Q: What does r²SCAN give for Ta4Sc4SiC6 (P2/m)?
A: The magnetic moment is 0.00 μB per atom.

Task: estimate the r²SCAN result for ThMgGd2O6 (Cmc21).
Answer: magnetic moment 0.00 μB per atom

Task: estimate the r²SCAN+rVV10 result for Ga3PbLi5F18 (P321).
Answer: magnetic moment 0.00 μB per atom

Q: What does r²SCAN give for Pt2Ir3Re (P2/m)?
A: The magnetic moment is 0.00 μB per atom.

Q: What does r²SCAN give for Sr3Ge2As4 (P-1)?
A: The magnetic moment is 0.00 μB per atom.

Q: What does r²SCAN give for Ga2ZnTa (P4/mmm)?
A: The magnetic moment is 0.00 μB per atom.

Q: What does r²SCAN+rVV10 give for InCl (I-42m)?
A: The magnetic moment is 0.00 μB per atom.

Task: estimate the r²SCAN+rVV10 result for HgMg2S3 (Cmc21).
Answer: magnetic moment 0.00 μB per atom

Q: What does r²SCAN+rVV10 give for Al4CdAs4Te (I-4)?
A: The magnetic moment is 0.00 μB per atom.

Q: What does GGA-PBEsol give for Zr12Co15Al32 (P4/mmm)?
A: The magnetic moment is 0.00 μB per atom.

Task: estimate the HSE result for Mg3ZnO4 (I-43m).
Answer: magnetic moment 0.00 μB per atom

Q: What does r²SCAN give for Zn6IrRu (Fm-3m)?
A: The magnetic moment is 0.00 μB per atom.

Q: What does r²SCAN give for PtCo (P63/mmc)?
A: The magnetic moment is 1.23 μB per atom.
In experiments on PtCo (tetragonal, P4/mmm), the saturation moment per atom is 1.18 μB (low temperature).

Q: What does r²SCAN give for NaMgF3 (Pm-3m)?
A: The magnetic moment is 0.00 μB per atom.

Task: estimate the r²SCAN result for ordered Ba0.5Sr0.5PtO3 (P21/m).
Answer: magnetic moment 0.00 μB per atom

Task: estimate the r²SCAN+rVV10 result for SnAg2Cl6 (R-3).
Answer: magnetic moment 0.00 μB per atom